Simulation summary

Compound, Symmetry, Case, Functional, Remark, Result
C3Si, Pmma, -, Tersoff (force field), doubtful: it relaxed to a cell whose proportions differ from the given one's by over 8%, volume 8.8 Å³/atom
MoSn2S4Se2, C2/m, -, rev-vdW-DF2, -, volume 22.5 Å³/atom
AlBiS2, P2/c, -, HSE06 hybrid DFT, -, calculated band gap 0.00 eV
Mg3BeN2O, P4/mmm, -, DFT (PBEsol), -, volume 10.2 Å³/atom
Cs2PbTe2, Ibam, (001)-plane biaxial strain: +1.2%, HSE06 hybrid DFT, -, lattice constant a 8.562 Å; lattice constant b 15.81 Å; lattice constant c 7.801 Å; density 4.580 g/cm³; mean distance to the nearest neighbour 3.463 Å; shortest distance from Te to its first shell of neighbours 3.159 Å
SbP3N4, Cm, -, PET-OMat-S (machine-learned potential), -, lowest optical phonon at the zone centre (negative if imaginary) 42.94 cm⁻¹
FeCuGa2, P4/mmm, +2.4% axial strain in the [001] direction, DFT-LDA, doubtful: it relaxed to a cell whose proportions differ from the given one's by over 8%, net moment 0.18 μB/atom
Ba2Zr2N5, P4/mmm, -, LDA (VWN), -, density of states within about 0.2 eV of the Fermi level 0.670 states/eV per atom